First-principles data

At the r²SCAN+rVV10 level, I$_7$Pu$_3$Se [P3m1] shows a nearest neighbours (Pu–Se) of 2.83 Å and a nearest neighbours (Pu–I) of 3.09 Å.
According to r2SCAN, Al$_9$La$_3$Zn$_2$ [Immm] has a nearest neighbours (Zn–Al) of 2.58 Å, a nearest neighbours (Al–Al) of 2.68 Å and a nearest neighbours (La–Al) of 3.23 Å.
According to r²SCAN+rVV10, Cl$_6$LiNaSb [P-31c] has a nearest neighbours (Sb–Cl) of 2.52 Å, a nearest neighbours (Li–Cl) of 2.54 Å and a nearest neighbours (Na–Cl) of 2.79 Å.
At the r2SCAN level, SrTcPH [P4/nmm] shows a nearest neighbours (Tc–P) of 2.39 Å and a nearest neighbours (Sr–H) of 2.43 Å.
According to r2SCAN, B$_6$HoO$_{18}$ScSr$_6$ [R-3] has a nearest neighbours (B–O) of 1.36 Å, a nearest neighbours (Sc–O) of 2.09 Å, a nearest neighbours (Ho–O) of 2.26 Å and a nearest neighbours (Sr–O) of 2.52 Å.
According to r2SCAN, AlCa$_2$Ir$_4$Si$_3$ [P-4m2] has a nearest neighbours (Ir–Si) of 2.40 Å, a nearest neighbours (Ir–Al) of 2.46 Å and a nearest neighbours (Ca–Ir) of 3.13 Å.
At the r2SCAN level, Co$_4$Fe [C2/m] shows a nearest neighbours (Co–Co) of 2.42 Å and a nearest neighbours (Fe–Co) of 2.43 Å.
According to r2SCAN, H$_6$Rb$_2$Zr [Ama2] has a nearest neighbours (Zr–H) of 1.93 Å, a nearest neighbours (H–H) of 2.12 Å and a nearest neighbours (Rb–H) of 2.73 Å.